Y6Ag4AlGa (C2/m) / PBEsol / electronic density of states near the Fermi level (within about 0.4 eV): 0.848 states/eV per atom
ZrNbHg6 (Amm2) / SOGGA / electronic density of states near the Fermi level (within about 0.4 eV): 0.646 states/eV per atom
Pt2CoW (I4/mmm), non-spin-polarized / PBEsol / electronic density of states near the Fermi level (within about 0.4 eV): 1.135 states/eV per atom / energy relative to the ferromagnetically initialized state: 5.06 meV per Co atom
orthorhombic Re2U, +3% (001) biaxial strain / rev-vdW-DF2 / electronic density of states near the Fermi level (within about 0.4 eV): 1.728 states/eV per atom
SrCoGaO6 (P-31c) / r2SCAN (remark: doubtful: two programs disagree under PBEsol) / electronic density of states near the Fermi level (within about 0.4 eV): 0.524 states/eV per atom / spin polarization around the Fermi energy: -99.79 %
Ni3PO7 (R3m) / WC (remark: not the ground state; doubtful) / electronic density of states near the Fermi level (within about 0.4 eV): 0.668 states/eV per atom
GeSn3S5Te3 (P3m1) / mBEEF / electronic density of states near the Fermi level (within about 0.4 eV): 0.315 states/eV per atom
Nb2WO8 (Cm) / PBEsol / electronic density of states near the Fermi level (within about 0.4 eV): 0.058 states/eV per atom
Zn4IrMn (C2/m) / HSE06 / electronic density of states near the Fermi level (within about 0.4 eV): 0.168 states/eV per atom / largest local spin magnetic moment μ_spin: 4.301 μB
ordered In2Se0.5S0.5 (P-3m1) / LDA / electronic density of states near the Fermi level (within about 0.4 eV): 0.278 states/eV per atom
AlCo2Mn (P4/mmm) / OFR2 / electronic density of states near the Fermi level (within about 0.4 eV): 0.593 states/eV per atom / spin polarization around the Fermi energy: 63.47 % / largest local spin magnetic moment μ_spin: 2.891 μB
GaZn2Ca3 (P-3m1), +1% (10-10) biaxial strain / PBEsol / electronic density of states near the Fermi level (within about 0.4 eV): 0.572 states/eV per atom / strain energy per atom: 0.883 meV/atom / mean in-plane normal stress in the tension-positive convention: 0.787 GPa
Ga3Cu12Ir (P4/mmm), lattice fixed to that of IrNi12Ga3 / PBEsol / electronic density of states near the Fermi level (within about 0.4 eV): 0.311 states/eV per atom
C4H10Br2AuN10 (P-1) / HSE06+D3(BJ) / electronic density of states near the Fermi level (within about 0.4 eV): 0.104 states/eV per atom
Pt9Ca2Sr (R-3m), lattice fixed to that of SrCa2Ni9 / r2SCAN / electronic density of states near the Fermi level (within about 0.4 eV): 0.400 states/eV per atom
ZrHf3Sb2As2 (P-3m1) / r2SCAN-L (remark: doubtful: the average over energy may be far from the value at the Fermi level itself, and can even change the other way) / electronic density of states near the Fermi level (within about 0.4 eV): 0.300 states/eV per atom
Au4Mo (C2/m), -1% (010) biaxial strain / rMS-RPBEl / electronic density of states near the Fermi level (within about 0.4 eV): 0.669 states/eV per atom / largest local spin magnetic moment μ_spin: 1.623 μB
In2Pd (I4/mcm) / BLYP / electronic density of states near the Fermi level (within about 0.4 eV): 0.442 states/eV per atom / highest zone-center phonon frequency of the computed cell: 145.7 cm-1
NbHf2TiO8 (Cm), -1.2% axial strain in the [001] direction / r2SCAN (remark: doubtful: the average over energy may be far from the value at the Fermi level itself, and can even change the other way) / electronic density of states near the Fermi level (within about 0.4 eV): 0.541 states/eV per atom
HfMoTiO9 (P4mm) / PBEsol / electronic density of states near the Fermi level (within about 0.4 eV): 0.624 states/eV per atom / spin polarization around the Fermi energy: -71.04 % / largest local spin magnetic moment μ_spin: 0.723 μB
Mo3AlC2 (P63/mmc), on the lattice of Mo3GaC2 / AM05 / electronic density of states near the Fermi level (within about 0.4 eV): 0.707 states/eV per atom
CdCu2SiSe4 (Ama2), lattice fixed to that of Cu2CdSiS4 / SCAN+rVV10 / electronic density of states near the Fermi level (within about 0.4 eV): 0.201 states/eV per atom
Ni10Pd4CoFe (C2/m), -0.5% axial strain in the [010] direction / r2SCAN / electronic density of states near the Fermi level (within about 0.4 eV): 0.976 states/eV per atom / spin polarization around the Fermi energy: -66.69 % / largest local spin magnetic moment μ_spin: 3.115 μB / strain energy per atom: 0.176 meV/atom / axial stress under uniaxial loading (tensile positive): -0.995 GPa
RuGe4 (P3_121) / r2SCAN+rVV10 (remark: doubtful: the average over energy may be far from the value at the Fermi level itself, and can even change the other way) / electronic density of states near the Fermi level (within about 0.4 eV): 0.400 states/eV per atom